Task: estimate the HSE06 result for an O atom (bonded to 2 Si at 1.73 to 1.77 Å and 1 Al at 1.81 Å; 3.3 Å from the defect's centre; 1.4 Å into the amorphous SiO2 from the interface) at an O vacancy with added H (charge +3; 0.6 Å into the amorphous Al2O3 from the interface) in a stack of non-crystalline Al₂O₃ layer over a non-crystalline SiO₂ underlayer (remark: one small model of the interface; includes a wider rearrangement of the stack; atoms move off their sites; the passivant doesn't stay bonded at the defect).
Answer: net charge on O from ground-state IAO population analysis -0.88 e

Task: estimate the HSE06 result for an O atom (bonded to 1 O at 1.44 Å and 2 Ga at 1.93 to 2.11 Å; 4.2 Å from the defect's centre; 5.7 Å into the amorphous InGaZnO4 from the other interface) at interstitial O (charge 0; 6.2 Å into the amorphous InGaZnO4 from the interface) in a stack of non-crystalline SiO₂ layer over a non-crystalline InGaZnO₄ underlayer (remark: one small model of the interface; includes a wider rearrangement of the stack; atoms move off their sites).
Answer: net charge on O from ground-state IAO population analysis -0.42 e

Q: What does HSE06 on HSE06+D3(BJ) geometries give for an O atom (bonded to 2 H at 1.00 to 1.01 Å and 1 Al at 1.99 Å; 2.3 Å from the defect's centre; 1.0 Å into the amorphous Al2O3 from the interface) at an O dangling bond (backed by one Al) (charge -1; 1.4 Å into the amorphous Al2O3 from the interface) in a stack of amorphous Al₂O₃/monolayer WSe₂ stack (remark: one small model of the interface; includes a wider rearrangement of the stack; a bond of the stack has broken)?
A: The net charge on O from ground-state IAO population analysis is -0.74 e.

Task: estimate the HSE06 result for an O atom (bonded to 3 Hf at 2.05 to 2.08 Å; 1.4 Å from the defect's centre; 2.6 Å into the amorphous HfO2 from the SiO2/HfO2 interface nearest the channel's upper face) at an O vacancy (charge 0; 1.6 Å into the amorphous HfO2 from the SiO2/HfO2 interface nearest the channel's upper face) in a stack of HfO₂ on Si(001) with an interfacial SiO₂ layer (remark: one small model of the interface; atoms move off their sites; the defect has rebonded away from its first site).
Answer: net charge on O from ground-state IAO population analysis -0.74 e